Simulation summary

Within r²SCAN-D4//ωB97X-D3(BJ), gaseous RhHCl2⁺ (quartet, rearranged, cation of: dichlorohydridorhodium) is found to have a doublet-state electronic energy with respect to the quartet state of 0.31 eV.

Within ωB97M-V//ωB97X-D3(BJ), gaseous Ir(O)H⁺ (quartet, cation of: hydridooxoiridium) (remark: the doublet is spin-contaminated, so the true gap may differ much) is found to have a doublet-state electronic energy with respect to the quartet state of 0.34 eV.

gaseous NbBr3⁻ (quartet, anion of: niobium tribromide) was studied in r²SCAN-D4//ωB97X-D3(BJ) (remark: the doublet is spin-contaminated, so the true gap may differ much), where its doublet-state electronic energy with respect to the quartet state equals 0.48 eV.

Within B2GP-PLYP-D3(BJ)//ωB97X-D3(BJ), gaseous W(CO)2⁺ (quartet, cation of: dicarbonyltungsten) (remark: the doublet is spin-contaminated, so the true gap may differ much; a ground state's spin is unsure) is found to have a doublet-state electronic energy with respect to the quartet state of 0.52 eV.

Within r²SCAN-D4//ωB97X-D3(BJ), gaseous Nb(OH)2 (name: dihydroxoniobium) (remark: the doublet is spin-contaminated, so the true gap may differ much) is found to have a doublet-state electronic energy with respect to the quartet state of 0.47 eV.

Within ωB97M-V//ωB97X-D3(BJ), gaseous MoF2(NH2) (name: amidodifluoromolybdenum) (remark: the doublet is spin-contaminated, so the true gap may differ much) is found to have a doublet-state electronic energy with respect to the quartet state of 0.53 eV.

Within B2GP-PLYP-D3(BJ)//ωB97X-D3(BJ), gaseous CoCp(CO)⁺ (quartet, cation of: carbonyl(cyclopentadienyl)cobalt) (remark: the doublet is spin-contaminated, so the true gap may differ much; a ground state's spin is unsure) is found to have a doublet-state electronic energy with respect to the quartet state of 0.05 eV.

gaseous Mo(MeCp)2⁺ (quartet, cation of: bis(methylcyclopentadienyl)molybdenum) was studied in PBE0-D3(BJ)//ωB97X-D3(BJ) (remark: the doublet is spin-contaminated, so the true gap may differ much), where its doublet-state electronic energy with respect to the quartet state equals 0.55 eV.

Within PBE0-D3(BJ)//ωB97X-D3(BJ), gaseous PdF2⁺ (quartet, cation of: palladium difluoride) (remark: a ground state's spin is unsure) is found to have a doublet-state electronic energy with respect to the quartet state of 0.13 eV.

Within PBE0-D3(BJ)//ωB97X-D3(BJ), gaseous PtF6⁺ (quartet, cation of: platinum hexafluoride) (remark: the doublet is spin-contaminated, so the true gap may differ much) is found to have a doublet-state electronic energy with respect to the quartet state of 0.33 eV.

gaseous Rh(MeCp)⁻ (quartet, anion of: (methylcyclopentadienyl)rhodium) was studied in PBE0-D3(BJ)//ωB97X-D3(BJ) (remark: the doublet is spin-contaminated, so the true gap may differ much), where its doublet-state electronic energy with respect to the quartet state equals 0.35 eV.

Within PBE0-D3(BJ)//ωB97X-D3(BJ), gaseous Ru(O)H (name: hydridooxoruthenium) (remark: the doublet is spin-contaminated, so the true gap may differ much) is found to have a doublet-state electronic energy with respect to the quartet state of 0.43 eV.

Within PBE0-D3(BJ)//ωB97X-D3(BJ), gaseous Zr(SH) (name: (sulfanyl)zirconium) (remark: the doublet is spin-contaminated, so the true gap may differ much; a ground state's spin is unsure; the neutral has a lower form) is found to have a doublet-state electronic energy with respect to the quartet state of 0.20 eV.

gaseous Fe(PF3)3⁻ (quartet, anion of: tris(trifluorophosphine)iron) was studied in PBE0-D3(BJ)//ωB97X-D3(BJ) (remark: a ground state's spin is unsure), where its doublet-state electronic energy with respect to the quartet state equals 0.17 eV.

gaseous RhFCl2⁻ (quartet, anion of: dichlorofluororhodium) was studied in r²SCAN-D4//ωB97X-D3(BJ) (remark: a ground state's spin is unsure), where its doublet-state electronic energy with respect to the quartet state equals 0.02 eV.

gaseous MoCpBr2 (name: dibromo(cyclopentadienyl)molybdenum) was studied in B2GP-PLYP-D3(BJ)//ωB97X-D3(BJ) (remark: the doublet is spin-contaminated, so the true gap may differ much), where its doublet-state electronic energy with respect to the quartet state equals 0.28 eV.

gaseous TaH2 (name: tantalum dihydride) was studied in B2GP-PLYP-D3(BJ)//ωB97X-D3(BJ) (remark: the doublet is spin-contaminated, so the true gap may differ much; a ground state's spin is unsure), where its doublet-state electronic energy with respect to the quartet state equals 0.16 eV.

Within r²SCAN-D4//ωB97X-D3(BJ), gaseous WCpH2 (name: (cyclopentadienyl)dihydridotungsten) (remark: a ground state's spin is unsure) is found to have a doublet-state electronic energy with respect to the quartet state of 0.02 eV.

Within B2GP-PLYP-D3(BJ)//ωB97X-D3(BJ), gaseous MoCl(CO)2 (name: dicarbonylchloromolybdenum) (remark: a ground state's spin is unsure) is found to have a doublet-state electronic energy with respect to the quartet state of -0.02 eV.

Within r²SCAN-D4//ωB97X-D3(BJ), gaseous NbBr2 (name: niobium dibromide) (remark: the doublet is spin-contaminated, so the true gap may differ much) is found to have a doublet-state electronic energy with respect to the quartet state of 0.52 eV.

gaseous Nb(NtBu)Cl⁻ (quartet, anion of: (tert-butylimido)chloroniobium) was studied in B2GP-PLYP-D3(BJ)//ωB97X-D3(BJ) (remark: the doublet is spin-contaminated, so the true gap may differ much; a ground state's spin is unsure), where its doublet-state electronic energy with respect to the quartet state equals 0.15 eV.

gaseous RuF2(OH) (name: difluoro(hydroxo)ruthenium) was studied in B2GP-PLYP-D3(BJ)//ωB97X-D3(BJ), where its doublet-state electronic energy with respect to the quartet state equals 0.28 eV.

Within PBE0-D3(BJ)//ωB97X-D3(BJ), gaseous WCp2⁺ (quartet, cation of: bis(cyclopentadienyl)tungsten) (remark: the doublet is spin-contaminated, so the true gap may differ much) is found to have a doublet-state electronic energy with respect to the quartet state of 0.55 eV.

Within r²SCAN-D4//ωB97X-D3(BJ), gaseous WF3 (name: tungsten trifluoride) (remark: the doublet is spin-contaminated, so the true gap may differ much; a ground state's spin is unsure) is found to have a doublet-state electronic energy with respect to the quartet state of 0.17 eV.

gaseous VO(NH2)⁻ (quartet, anion of: amidooxovanadium) was studied in ωB97M-V//ωB97X-D3(BJ) (remark: the doublet is spin-contaminated, so the true gap may differ much), where its doublet-state electronic energy with respect to the quartet state equals 0.33 eV.

gaseous ZrCpF⁻ (quartet, anion of: (cyclopentadienyl)fluorozirconium) was studied in PBE0-D3(BJ)//ωB97X-D3(BJ) (remark: a ground state's spin is unsure), where its doublet-state electronic energy with respect to the quartet state equals 0.16 eV.

gaseous MoEtCl3⁻ (quartet, anion of: trichloro(ethyl)molybdenum) was studied in ωB97M-V//ωB97X-D3(BJ) (remark: the doublet is spin-contaminated, so the true gap may differ much), where its doublet-state electronic energy with respect to the quartet state equals 0.53 eV.

gaseous Ta(NH2)⁺ (quartet, cation of: amidotantalum) was studied in PBE0-D3(BJ)//ωB97X-D3(BJ) (remark: the doublet is spin-contaminated, so the true gap may differ much; a ground state's spin is unsure), where its doublet-state electronic energy with respect to the quartet state equals 0.31 eV.

gaseous MoCp(OMe)⁺ (quartet, cation of: (cyclopentadienyl)(methoxo)molybdenum) was studied in r²SCAN-D4//ωB97X-D3(BJ) (remark: the doublet is spin-contaminated, so the true gap may differ much), where its doublet-state electronic energy with respect to the quartet state equals 0.50 eV.

Within r²SCAN-D4//ωB97X-D3(BJ), gaseous Nb(SH)2 (name: bis(sulfanyl)niobium) (remark: the doublet is spin-contaminated, so the true gap may differ much) is found to have a doublet-state electronic energy with respect to the quartet state of 0.38 eV.

Within r²SCAN-D4//ωB97X-D3(BJ), gaseous CoOCl2 (name: dichlorooxocobalt) (remark: the doublet is spin-contaminated, so the true gap may differ much) is found to have a doublet-state electronic energy with respect to the quartet state of 0.75 eV.

Within r²SCAN-D4//ωB97X-D3(BJ), gaseous Ir(EtCp)⁻ (quartet, anion of: (ethylcyclopentadienyl)iridium) is found to have a doublet-state electronic energy with respect to the quartet state of 0.46 eV.